DFT results

CrNiAs (P-62m) by r²SCAN, with independent particles → film extinction coefficient at 193 nm 2.06, film n at 193 nm 1.90, thickness for OD 3 at 193 nm 51 nm
Mg₃MoO₆ (R3, No. 146) by a calculation of effective masses (r²SCAN on HSE06's structure, without spin-orbit coupling) → splitting between the spin-up and spin-down conduction band minima 0.00 eV, CB to CB+1 separation ΔE at the CBM k-point 0.30 eV, minimum splitting between the top two valence bands near the VBM 0.00 eV, minimum eigenvalue of the hole effective-mass tensor 2.64 m_0, hole effective mass in the heaviest direction 11.89 m_0, depth of the highest opposite-spin valence state below the valence band maximum 0.00 eV
Sc4Zn (I4/mmm), (105) surface by DFT-r2SCAN → specific surface energy 1.25 J/m2
B20 RuGe (P213) by DFT-r2SCAN → lattice thermal conductivity along the a axis at 300 K from the Boltzmann transport equation with r2SCAN 8.93 W/(m K), κ_L along b at 300 K (r2SCAN, phonon BTE) 8.93 W/(m K), phonon thermal conductivity along the c axis at 300 K from r2SCAN Boltzmann transport calculations 8.93 W/(m K), phonon mean free path at 50% cumulative lattice thermal conductivity at 300 K (BTE, r2SCAN) 33.6 nm, r2SCAN-BTE orientationally averaged lattice thermal conductivity at 300 K in the isotopically pure limit 9.31 W/(m K), four-phonon contribution to the total scattering rate of heat-carrying phonons at 300 K (BTE, r2SCAN) 4.6 %
triclinic nickel(II) metavanadate, (010)-oriented surface by DFT-r2SCAN → ionization energy 7.40 eV
hafnium germanate (I4₁/a, No. 88) by DFT-r2SCAN → ε(0) 16.2
YWB₄ (Pbam, No. 55), temperature: 300, mass of: B, mass: 32.0 by Boltzmann equation in the hybrid HSE06, with B's mass set to 32 → average lattice thermal conductivity at 300 K from the Boltzmann transport equation (HSE06, mass of one element changed) 23.95 W/(m K), phonon thermal conductivity κ_ph in the best heat-conducting direction at 300 K from HSE06 Boltzmann transport, with the mass of one atomic species altered 28.08 W/(m K), smallest principal value of the HSE06 BTE lattice thermal conductivity tensor at 300 K with the mass of one element artificially altered 20.34 W/(m K), κ_L,max/κ_L,min at 300 K (HSE06 phonon BTE, mass of one element altered) 1.38, average κ_L without isotope scattering at 300 K (HSE06 BTE, one element's mass modified) 25.40 W/(m K), average phonon linewidth-to-frequency ratio at 300 K from the HSE06 Boltzmann transport equation with the mass of one element altered 0.32 %
Hf₅Ge₃N (P6₃/mcm, No. 193) by DFT-r2SCAN → ρ_calc 12.44 g/cm³, energy above the convex hull of competing phases -44 meV/atom, cohesive energy per atom 6.42 eV per atom, density of states at the Fermi level 0.32 per eV per atom
ThSn₂ (Cmcm, No. 63) by r²SCAN+rVV10 → total magnetic moment per atom 0.00 μB per atom
Ac₂BiTe (Pmmn, No. 59) by DFT-r2SCAN → Fermi velocity (RMS average) 6.91 10⁵ m/s, plasma frequency ω_p along a 3.47 eV, plasma frequency along the b axis 3.98 eV, plasma energy along the c direction 3.38 eV
Ti₃ZnC₂ MAX phase by DFT-r2SCAN → total magnetic moment per atom 0.00 μB per atom
lanthanum monosilicate (P2₁/c, No. 14) by DFT-r2SCAN → largest principal value of the r2SCAN BTE lattice thermal conductivity tensor at 300 K 3.63 W/(m K)
BaCaMgP₂ (Cmc2₁, No. 36) by DFT-HSE06 → volume per atom 26.5 Å³ per atom
Hf₃TaN₂ (Cmcm, No. 63), (111)-oriented surface by DFT-r2SCAN → specific surface energy 2.58 J/m2
NaSrB₁₂ (Fm3̄m, No. 225), (211)-oriented surface by DFT-r2SCAN → specific surface energy 2.12 J/m2
BaNb₄O₁₀ (P1, No. 1), temperature: 300 by Boltzmann equation in PET-MAD, on a structure that the potential relaxed and DFT didn't → MLIP-predicted mean relative line width of the phonon modes at 300 K from the Peierls-Boltzmann equation 3.05 %, relative weight of the Wigner coherence term in κ_lat at 300 K (BTE with an ML interatomic potential) 15.49 %, fractional four-phonon scattering rate Γ_4/Γ_tot of heat-carrying phonons at 300 K from the Boltzmann transport equation (BTE) using an ML interatomic potential 9.4 %, mean free path above which phonons carry half of the heat at 300 K (Boltzmann transport, machine-learned potential) 9.0 nm